{"formula": "BaMn4O8", "sg": "#166", "xc": "MS2", "net magnetic moment μ [μB/atom]": 0.77}
{"formula": "FeTa2O6", "sg": "P42/mnm", "case": "spins ferromagnetic", "xc": "r2SCAN", "net magnetic moment μ [μB/atom]": 0.44}
{"formula": "CaZnFe4O8", "sg": "R3m", "xc": "LDA", "net magnetic moment μ [μB/atom]": 0.57}
{"formula": "Pd2NiP", "sg": "#82", "xc": "PBE", "net magnetic moment μ [μB/atom]": 0.00}
{"formula": "Li3TlCr2F12", "sg": "#147", "xc": "r2SCAN", "net magnetic moment μ [μB/atom]": 0.33}
{"formula": "Na2MnCl4", "sg": "Pbam", "case": "spins alternating (010) planes", "xc": "PBE0", "net magnetic moment μ [μB/atom]": 0.00}
{"formula": "Fe5Pt3Ni2", "sg": "#123", "case": "under 2.5 GPa pressure", "xc": "PBE", "net magnetic moment μ [μB/atom]": 1.59}
{"formula": "TiMoN2", "sg": "#187", "xc": "PBE", "net magnetic moment μ [μB/atom]": 0.04}
{"formula": "VPtSe2Te2", "sg": "#6", "xc": "HSE06", "net magnetic moment μ [μB/atom]": 0.17}
{"formula": "LaFeS3", "sg": "#221", "xc": "PBE", "net magnetic moment μ [μB/atom]": 0.57}
{"formula": "goethite (HFeO2)", "sg": "Pnma", "case": "+1% uniaxial strain along [100]", "xc": "PBE", "net magnetic moment μ [μB/atom]": 0.00}
{"formula": "2H-BaMnO3", "sg": "#194", "case": "ferromagnetic", "xc": "PBEsol", "net magnetic moment μ [μB/atom]": 0.60}